crystal & system & theory & diagonal element of the isotropic on-site force-constant matrix of Tl [eV/Å²] \\
\hline
diamond cubic Si & thallium at a substitutional site (TlSi), charge -1 & GGA-PBEsol & 9.5 \\